| formula | space group | system | theory | remark | result |
|---|---|---|---|---|---|
| amorphous SiO2 with 4.1 OH per 100 Å² of surface | - | reaction O-H* + Hf(MeCp)2Me2 → O-Hf(MeCp)2Me* + CH4 (Hf(MeCp)2Me2 = dimethylbis(methylcyclopentadienyl)hafnium) at a full inhibitor layer of (dimethylamino)trimethylsilane (bound by SiMe3(NMe2) + H* → SiC3H9* + C2H7N; 2.8 per nm²), 1.45 nm² surface unit cell | ωB97M-V//r2SCAN+rVV10 | not checked against measurements; a spectator ligand has slipped on or left its metal; one patch of a glass that a learned potential made; the slab has a lower form | adsorbed-product state energy with respect to the isolated reactants 0.67 eV; ΔEr for non-interacting reactants going to non-interacting products 0.44 eV |
| amorphous InGaZnO4 quenched at 3 K/ps | - | O atom (bonded to 1 In, 1 Ga and 1 Zn; to 1 In, 1 Ga and 2 Zn without the defect; 2.96 Å from the defect) at interstitial H (charge -1; as H on metal; nearest metals Zn at 1.7 Å, In at 2.0 Å, Ga at 2.4 Å, Zn at 3.0 Å and Ga at 3.1 Å) | DFT (r2SCAN) | not checked against measurements; a learned potential made the glass; usually not the lowest form at this charge; without the cell's charged background, about 0.2 eV higher per unit of positive charge; with the core hole its sign may differ | initial-state O 1s core-level binding energy shift relative to the O average in the defect-free film -0.11 eV; O 1s binding energy shift in the initial-state approximation, relative to the same atom without the defect -0.39 eV |
| w-Al0.75Sc0.25N:B with B at 2.08% of cation sites | - | cell relaxed to zero stress, single Al35Sc12BN48 SQS, all units switched together via the layered hexagonal phase | HSE06 on r2SCAN+rVV10 geometries | - | theoretical E_gap (at the transition state) 3.05 eV |
| gas-phase ion-pair formation e⁻ + PMe2 → PMe⁺ + CH3⁻ + e⁻ | - | - | ωB97M-V//ωB97X-D3(BJ) | not checked against measurements | minimum energy thermochemically required for the reaction at 0 K 11.57 eV |
| fcc Cu(100) with an O coverage of 7.8 atoms/nm², randomly deposited and annealed | - | 2-sample average, 102 Å² lateral cell | DFT (r2SCAN) | not checked against measurements | fraction of reflected electrons with conserved in-plane wavevector 0.23; electron interband reflection coefficient 0.00 |
| antipolar Pbca ZrO2 co-doped with 3.12% Gd and 3.12% Sc on the cation sublattice and charge-compensated by 1.56% vacancies on the O sublattice | - | fully relaxed, single Zr30GdScO63 SQS | DFT (PBEsol) | not checked against measurements | minimum pseudocubic lattice parameter 5.029 angstrom; intermediate-length cell edge in the pseudocubic setting 5.092 angstrom; longest pseudocubic lattice constant 5.251 angstrom |
| Si | - | substitutional N (N_Si), overall spin moment 0 μB when the defect charge is +1, 1 μB when it is 0 | r2SCAN + one-dimensional multiphonon theory with HSE06 coupling | the carrier changes its orbital on the way; from an extrapolated curve; such values missed their lab check badly, and real capture can be far faster | hole trapping cross-section at 300 K, direct multiphonon mechanism, trap charge 0 before capture 4.6e-17 cm² |
| SiF3 adsorbed on the Si-terminated (112) surface of tetragonal WSi2 | - | - | rev-vdW-DF2 | - | net Bader charge of the adsorbate -0.30 e; ΔWF on adsorption, 1.24 nm² per adsorbate 0.51 eV; ω_max of the adsorbate (harmonic) 897 1/cm |
| SrNi3Ge2 | P63/mmc, hexagonal | r2SCAN-relaxed structure | r2SCAN with spin–orbit coupling + Boltzmann transport with a constant relaxation time | the same calculation in r2SCAN missed its lab check on Hall coefficients for a constant mean free path; so anisotropic that a polycrystal's value can lie far from the mean | ordinary low-field Hall coefficient RH for B ∥ a at 295 K (negative for electrons) 2.84 ×10⁻¹⁰ m³/C; low-field ordinary RH (295 K, H ∥ c) 1.21 ×10⁻¹⁰ m³/C; ordinary Hall effect (OHE) coefficient averaged over orientations at 295 K (weak field, negative for electrons) 2.29 ×10⁻¹⁰ m³/C |
| the reaction Ru(EtCp)(dmpd)(g) + 14 NH3(g) → Ru(s) + 14 HCN(g) + 24 H2(g) | - | dmpd: 2,4-dimethylpentadienyl | ωB97M-V with measured sublimation enthalpies | this method missed its lab check | ΔH_298K for the reaction 26.07 eV |
| Si-Ge bond breaking by H2O, with assistance from H3PO4, in the water-solvated Si(GeH3)(OH)2-GeH3 cluster model of SiGe | - | plus 3 explicit H2O, etchant conc. 1 M, proceeding associatively | ωB97M-V/SMD//B3LYP-D4 | this method missed its lab check | free energy of the pre-reaction complex with respect to the isolated reactants at 25 °C 24.0 kJ mol⁻¹; ΔG‡(TS1) vs. separated reactants (Si–O formation, 25 °C) 69.9 kJ mol⁻¹; ΔG of the first intermediate (adduct) vs. separated reactants at 25 °C 67.4 kJ mol⁻¹; relative Gibbs energy of TS2 (Si-Ge cleavage and H transfer, 25 °C, separated reactants = 0) 86.0 kJ mol⁻¹; relative Gibbs energy ΔG of INT2 (bond cleaved, incoming group bound to the central atom, 25 °C, separated reactants as zero) 66.4 kJ mol⁻¹; G_rel of the 3rd TS (2 H transfers, T = 25 °C, separated reactants as reference) 74.8 kJ mol⁻¹ |
| gaseous Cu(NMe2) | - | name: (dimethylamido)copper | binary-encounter-Bethe (BEB) theory on Hartree-Fock orbitals with an ωB97M-V threshold | not checked against measurements; Hartree-Fock's electronic state may differ from DFT's | k_ion (Maxwellian electrons, kBT = 2 eV) 7.9e-16 m³/s; k_ion (Maxwellian electrons, kBT = 3 eV) 4e-15 m³/s; k_ion (Maxwellian electrons, kBT = 5 eV) 1.8e-14 m³/s; k_ion (Maxwellian electrons, kBT = 10 eV) 8e-14 m³/s |
| Al2O3 (amorphous, bare surface) | - | reaction HfCl4 → HfCl3* + Cl* (dissociative adsorption), 1.11 nm² surface cell | transition-state theory on r2SCAN+rVV10 | this method missed its lab check on barriers; one patch of a glass that a learned potential made | log10 of the rate constant (s⁻¹) for reaction from the adsorbed state at 100 °C 10.4; log10 of the rate constant (s⁻¹) for reaction from the adsorbed state at 200 °C 10.8; log10 of the rate constant (s⁻¹) for reaction from the adsorbed state at 300 °C 11.1; log10 of the rate constant (s⁻¹) for reaction from the adsorbed state at 400 °C 11.2 |
| ZrIrSn | P-62m, hexagonal | r2SCAN-relaxed structure | r2SCAN with spin–orbit coupling + Boltzmann transport with a constant mean free path | the same calculation in r2SCAN missed its lab check; so anisotropic that a polycrystal's value can lie far from the mean; numerically unsure, as it hardly conducts in one direction | apparent carrier concentration from the magnitude of the mean Hall coefficient at 295 K 0.0750 ×10²² cm⁻³ |
| the reaction Al(iPr-amd)I* → Al(iPr-amd)* + I* on Al/Ni-terminated NiAl(110) | - | iPr-amd: N,N'-diisopropylacetamidinate | r2SCAN+rVV10//rev-vdW-DF2 | this method puts whole depositions too far uphill; a bond is so stretched that an adsorbate may be little more than its pieces | reaction energy at infinite separation of the adsorbed species -0.10 eV |
| gaseous SiCl3(OSiMe3)⁻ | - | doublet, anion of: trichloro(trimethylsiloxy)silane | ωB97X-D3(BJ) | - | largest Cl-Si-O angle (at the central atom) 105 degrees |
| the gas-phase reaction Ir(hfac)(CO)2 → Ir(CF3)(CO)2 + CF3C(O)CHCO | - | hfac: hexafluoroacetylacetonate | ωB97M-V//PBE0-D3(BJ) | this method missed its lab check on main-group barriers; the saddle lies below the separated products; a bond opens before this saddle, over an unknown barrier | single-step activation enthalpy at 298 K 256.7 kJ mol⁻¹ |
| reaction Mo(C6H6)2* → Mo(cyclo[CCHCHCHCHCH])(C6H6)* + H* on Mo/N-terminated β-Mo2N(001) | - | - | RPBE//rev-vdW-DF2 | this method puts whole depositions too far uphill | reaction energy at infinite separation of the adsorbed species -1.77 eV |
| gaseous AsPhCl2 | - | name: dichloro(phenyl)arsine | binary-encounter-Bethe (BEB) theory on Hartree-Fock orbitals with an ωB97M-V threshold | not checked against measurements | k_ion (Maxwellian electrons, kBT = 2 eV) 5.6e-16 m³/s; k_ion (Maxwellian electrons, kBT = 3 eV) 4.5e-15 m³/s; k_ion (Maxwellian electrons, kBT = 5 eV) 2.9e-14 m³/s; k_ion (Maxwellian electrons, kBT = 10 eV) 1.5e-13 m³/s |
| OsAl | Pm-3m, cubic | N at an interstitial site (N_i) | RPBE + defect scattering theory | not checked against measurements; spin-orbit coupling would change it | residual resistivity increase per at.% of defects, dilute limit 3.61 μΩ cm per at.% |
| pristine (001) facet of C54-type TiSi2 | - | surface Ti atom (bonded to 8 Si, and to F of the adsorbate; 0.1 Å above the adsorbate-free surface's top heavy atom) beside intact adsorbed WF6, surface coverage 0.64 nm⁻² | r2SCAN+rVV10 | the thin slab distorts; the surface is metastable, as it has a lower form; at best metastable, as a reacted form is lower | shortest Ti-Si bond distance 2.57 angstrom; longest Ti–Si bond length 2.94 angstrom; distance from surface Ti to the bonded F atom of the adsorbate 1.94 angstrom |
| pair of neutral K and Y atoms in vacuum | - | collision treated classically, repulsive wall only, lowest state found, as a function of relative translational energy | scalar-relativistic CCSD(T) | not checked against measurements | diffusion cross section at 100 eV 4.46 Å²; diffusion cross section at 300 eV 2.57 Å²; diffusion cross section at 1000 eV 1.26 Å² |
| gas-phase bond fission of SiH2FBr yielding SiH2Br + F | - | - | B2GP-PLYP-D3(BJ)//ωB97X-D3(BJ) | not checked against measurements | bond strength (BDE, 0 K) 6.46 eV |
| ZrO2:Ge,Ti (3.12 and 3.12 cat%, respectively) in the monoclinic P21/c phase | - | fully relaxed, single Zr30GeTiO64 SQS | DFT (r2SCAN) | - | mean static k value at fixed strain 21.0; lowest principal low-frequency permittivity at constant strain, electronic plus ionic 17.3; intermediate principal static dielectric constant at constant strain 21.4; largest principal low-frequency dielectric constant, clamped (fixed strain) 24.4 |
| amorphous In-Ga-Zn oxide (In:Ga:Zn = 2:1:1) | - | Zn atom (bonded to 4 O; 3.88 Å from the defect) at interstitial H (charge -1; as H on metal; nearest metals Zn at 1.6 Å, Ga at 1.8 Å, In at 3.0 Å, In at 3.2 Å and Zn at 3.3 Å) | DFT (r2SCAN) | such values missed their lab check; a learned potential made the glass; usually not the lowest form at this charge | ⁶⁷Zn quadrupolar coupling constant C_Q -15.1 MHz; quadrupolar asymmetry parameter ηQ 0.59 |
| H_i near the Al2O3/GaN(0001) interface | - | 2.0 Å into the amorphous Al2O3 from interface 2, the N face, (000-1), of GaN against Al2O3, bonded to 1 O at charge +1, bonded to 2 Al at charge -1, Fermi level at the VBM of GaN, against H2 molecules | HISS | one site in one model; not checked against measurements | ΔHf (q = +1) -2.08 eV; ΔHf (q = 0) 2.56 eV |
| Ni(100) + 4.2 N/nm² (adsorbed on the bare surface) | - | surface unit cell of 0.96 nm² | r2SCAN+rVV10 | its electronic state is in doubt | q_N from Bader charge analysis, averaged over added N with 4 Ni in the first coordination shell -1.05 e; mean length of the N-Ni bonds formed by added N with Ni coordination number 4 1.824 angstrom |
| short-circuited SrRuO3/PbTiO3/SrRuO3 (001) capacitor with a tetragonal P4mm film and SrO-terminated electrodes | - | 17 cation layers, TiO2-terminated, -3% biaxial strain, cubic perovskite SrRuO3 strained to match the film, abrupt interfaces, single domain, layers numbered from the interface the polarization points away from | r2SCAN+rVV10 | not checked against measurements | mean cation Bader charge q_Bader in cation plane 1 2.27 e; mean cation Bader charge q_Bader in cation plane 2 1.43 e; mean cation Bader charge q_Bader in cation plane 3 2.28 e; mean cation Bader charge q_Bader in cation plane 4 1.43 e; mean cation Bader charge q_Bader in cation plane 5 2.28 e; mean cation Bader charge q_Bader in cation plane 6 1.43 e |
| 4H-SiC | - | Zn-on-Si substitution (Zn_Si), 4H polytype, charge 0, spin 1, on the hexagonal site of Si, about Cs symmetry, nucleus: C with 4 Si at 1.89 to 1.90 Å, 5.43 Å from the atom with the most spin, mean of 2 alike | r2SCAN on HSE06 geometries | in a test radical the isotropic part was over 25% off the all-electron value | isotropic HFCC for ¹³C 7.81 MHz; ¹³C anisotropic hyperfine parameter b (A∥ = a + 2b) 4.33 MHz |
| single Mo atom adsorbed on Mo(100) | - | - | DFT (PBEsol) | the same calculation in r2SCAN+rVV10 missed its lab check on barriers; probably depends on the cell's size | adatom migration barrier for hopping in the most favorable direction 1.992 eV; surface exchange barrier 1.539 eV |
| pair of neutral Se and Pb atoms in vacuum | - | lowest electronic state found, relative to the separated-atom limit | scalar-relativistic ωB97M-V | not checked against measurements | pair interaction energy at an interatomic distance of 0.35 Å 9565.4 eV; pair interaction energy at an interatomic distance of 0.4 Å 6612.9 eV; pair interaction energy at an interatomic distance of 0.45 Å 4670.4 eV; pair interaction energy at an interatomic distance of 0.5 Å 3327.9 eV; pair interaction energy at an interatomic distance of 0.6 Å 1786.7 eV; pair interaction energy at an interatomic distance of 0.7 Å 1038.0 eV |
| Sc-doped wurtzite AlN (41.7% of cations replaced), dopants in full columns along [0001] | - | mechanically free, Al28Sc20N48 cell, homogeneous polarity inversion along the layered hexagonal pathway | DFT (r2SCAN) | the same calculation in r2SCAN+rVV10 missed its lab check; real films switch at far lower fields | intrinsic coercive field for forward switching, from the steepest slope of the energy path 13.0 MV/cm; intrinsic coercive field for backward switching, from the steepest slope of the energy path 12.6 MV/cm |